{"compound": "tetragonal TiBaO3", "system": "substitutional B impurity at the Ba site (B(Ba))", "method": "r2SCAN", "remark": "the perfect host is probably unstable at 0 K", "distance from the B atom to its nearest neighbour, O (charge +1) [Å]": 1.39, "displacement of the B atom from the lattice site (charge +1) [Å]": 1.70}
{"compound": "Cl segregated to the coincidence interface between Ru(0001) and Si-terminated 3C-SiC(111)", "system": "area per solute 0.76 nm², supercell with 4:3 surface cells, rotation angle 30°, in-plane strains in SiC of 1.4% and 1.4%", "method": "PBEsol", "remark": "the same calculation in r2SCAN missed its lab check; an idealized interface, with no sites tried inside the SiC", "Rice-Wang change in the work of separation per solute atom (negative if embrittling) (solute on the Ru fracture surface) [eV]": -4.43}
{"compound": "gas-phase dissociative electron attachment e⁻ + c-C4H3F5 → C4H3F4⁻ (SMILES F[C]1CC(F)C1(F)F) + F", "system": "parent molecule: 1,1,2,2,3-pentafluorocyclobutane", "method": "B2GP-PLYP-D3(BJ)//ωB97X-D3(BJ)", "remark": "not checked against measurements", "thermochemical threshold energy at 0 K [eV]": 3.55}
{"compound": "GeS2 glass", "system": "reaction S-S + HF → S-F + H-S of one molecule with one S-S bond, avg. over 3 typical bond sites", "method": "PBE0-D3(BJ) on r2SCAN+rVV10 geometries", "remark": "barely checked against measurements; a learned potential made the glass; probably about 0.2 eV too low, to judge by coupled cluster on molecules; many such bonds gave no path; at some sites a higher saddle may lie on the way", "transition-state energy (relative to the free gas and the empty glass) [eV]": 2.56, "activation barrier (from the molecule's lowest state beside the bond) [eV]": 2.86}
{"compound": "added Au atom in a-Ti42C17N41", "system": "relaxation started from the biggest holes in the network, averaged over sites", "method": "RPBE on r2SCAN geometries", "remark": "the same calculation in r2SCAN missed its lab check; a learned potential made the glass; other atoms move most in some hops; single hops understate the barrier to diffusion", "barrier of the easiest single hop [eV]": 0.97, "solution energy at the easiest hop's saddle (against bulk Au) [eV]": 2.46}
{"compound": "sinoite (Si2ON2)", "system": "substitutional Ni impurity at the Si site (Ni(Si))", "method": "HSE06", "remark": "this method missed its lab check on levels", "zero phonon line (hole capture at charge -2) [eV]": 3.38, "relaxation energy (hole capture at charge -2) [eV]": 0.91, "mean phonon energy (hole capture at charge -2) [meV]": 93, "lower bound on the Huang Rhys factor (hole capture at charge -2)": 9.8, "classical barrier to nonradiative capture (hole capture at charge -2) [eV]": 1.67, "emission peak if radiative (hole capture at charge -2) [eV]": 2.47}
{"compound": "wurtzite-structure AlN with an overall cation-site Sc fraction of 41.7% and the dopants placed only in every other basal plane", "system": "supercell of Al28Sc20N48, σij = 0 for all components", "method": "r2SCAN", "lattice constant a [Å]": 3.288, "lattice constant c [Å]": 5.123}
{"compound": "Cu2La", "space_group": "P6/mmm", "method": "r2SCAN + spin-orbit coupling", "remark": "not checked against measurements", "product ρλ of resistivity and mean free path (constant mean free path, along a) [×10⁻¹⁶ Ω m²]": 10.0, "product ρλ of resistivity and mean free path (constant mean free path, along c) [×10⁻¹⁶ Ω m²]": 15.6, "product ρλ of resistivity and mean free path (constant mean free path, averaged over directions) [×10⁻¹⁶ Ω m²]": 11.4}